Computed values

[HSE] Mn₃Al₁₀ (No. 194), Mn 2p3/2 photoelectron line: binding energy from the Fermi level = 637.25 eV
[HSE] TiGeSi (C2/c), Ge 3d5/2 core level: binding energy from the Fermi level = 28.64 eV
[r²SCAN] MAB phase Mn₂AlB₂, Mn 2p photoelectron line, reference: ferromagnetic MnP, in space group 62: binding energy from the Fermi level = 638.46 eV, binding energy shift = -0.24 eV, initial state part of the shift = -0.48 eV, screening part of the shift = 0.24 eV
[r²SCAN] Au₅Sn (No. 155), Au 4f photoelectron line, reference: gold, in space group 225: binding energy from the Fermi level = 84.10 eV, binding energy shift = 0.10 eV, initial state part of the shift = 0.07 eV, screening part of the shift = 0.03 eV
[r²SCAN] Zr₂Al₄C₅ (No. 166), Al 2p photoelectron line, reference: aluminium, in space group 225: binding energy from the Fermi level = 71.83 eV, binding energy shift = -0.87 eV, initial state part of the shift = -1.73 eV, screening part of the shift = 0.86 eV
[r²SCAN] antiperovskite Ti₃AlN, Al 2p photoelectron line, reference: aluminium, in space group 225: binding energy from the Fermi level = 72.10 eV, binding energy shift = -0.60 eV, initial state part of the shift = -0.84 eV, screening part of the shift = 0.24 eV
[HSE] CoNi₃Si₈ (No. 221), Co 2p3/2 photoelectron line: binding energy from the Fermi level = 777.46 eV
[r²SCAN] A15 Nb₃Ga, Ga 2p photoelectron line, reference: gallium, in space group 64: binding energy from the Fermi level = 1115.62 eV, binding energy shift = -0.78 eV, initial state part of the shift = -0.79 eV, screening part of the shift = 0.01 eV
[HSE] YRu₄P₁₂ (No. 204), Y 3d5/2 photoelectron line: binding energy from the Fermi level = 156.33 eV
[r²SCAN] zeta-Mn2N (Pbcn), Mn 2p core level, reference: ferromagnetic MnP, in space group 62: binding energy from the Fermi level = 638.88 eV, binding energy shift = 0.18 eV, initial state part of the shift = -0.15 eV, screening part of the shift = 0.33 eV
[r²SCAN] Ta₄C₃N (No. 221), C 1s photoelectron line, reference: graphite, in space group 194: binding energy from the Fermi level = 283.05 eV, binding energy shift = -1.35 eV, initial state part of the shift = -0.11 eV, screening part of the shift = -1.25 eV
[r²SCAN] Fe3Si (Fm-3m), Fe 2p core level, reference: LaFePO, in space group 129: binding energy from the Fermi level = 707.06 eV, binding energy shift = 0.26 eV, initial state part of the shift = 0.12 eV, screening part of the shift = 0.14 eV
[HSE] Sr₂Nb₅O₉ (No. 123), Sr 3d5/2 photoelectron line: binding energy from the Fermi level = 134.19 eV
[r²SCAN] In3Se4 (R-3m), In 3d core level, reference: indium, in space group 139: binding energy from the Fermi level = 444.18 eV, binding energy shift = 0.28 eV, initial state part of the shift = 0.30 eV, screening part of the shift = -0.02 eV
[r²SCAN] ScRu₄B₄ (No. 142), Sc 2p photoelectron line, reference: scandium, in space group 194: binding energy from the Fermi level = 398.81 eV, binding energy shift = 0.51 eV, initial state part of the shift = 0.23 eV, screening part of the shift = 0.27 eV
[r²SCAN] Ti₂Cu (No. 139), Ti 2p photoelectron line, reference: titanium, in space group 194: binding energy from the Fermi level = 453.87 eV, binding energy shift = 0.07 eV, initial state part of the shift = -0.01 eV, screening part of the shift = 0.08 eV
[HSE] CaAu₂Ge₂ (No. 139), Ge 3d5/2 photoelectron line: binding energy from the Fermi level = 28.92 eV
[r²SCAN] Ti₂InN (No. 194), Ti 2p photoelectron line, reference: titanium, in space group 194: binding energy from the Fermi level = 454.22 eV, binding energy shift = 0.42 eV, initial state part of the shift = 0.45 eV, screening part of the shift = -0.03 eV
[r²SCAN] Sb₈Te₉ (No. 166), Sb 3d photoelectron line, reference: antimony, in space group 166: binding energy from the Fermi level = 528.75 eV, binding energy shift = 0.55 eV, initial state part of the shift = 0.35 eV, screening part of the shift = 0.20 eV
[r²SCAN] In8SbAs7 (F-43m), As 3d core level, reference: arsenic, in space group 166: binding energy from the Fermi level = 40.21 eV, binding energy shift = -1.49 eV, initial state part of the shift = -1.50 eV, screening part of the shift = 0.01 eV
[r²SCAN] Ti₃MoN₄ (No. 221), N 1s photoelectron line, reference: TiN, in space group 225: binding energy from the Fermi level = 397.31 eV, binding energy shift = 0.14 eV, initial state part of the shift = 0.26 eV, screening part of the shift = -0.11 eV
[HSE] mayenite electride (Ca₆Al₇O₁₆), Al 2p3/2 photoelectron line: binding energy from the Fermi level = 75.04 eV
[r²SCAN] Ta₃Si (No. 86), Ta 4f photoelectron line, reference: tantalum, in space group 229: binding energy from the Fermi level = 22.26 eV, binding energy shift = 0.66 eV, initial state part of the shift = 0.56 eV, screening part of the shift = 0.10 eV
[r²SCAN] orthorhombic SrNbO₃, O 1s photoelectron line, reference: IrO2, in space group 136: binding energy from the Fermi level = 531.09 eV, binding energy shift = 1.09 eV, initial state part of the shift = 0.50 eV, screening part of the shift = 0.59 eV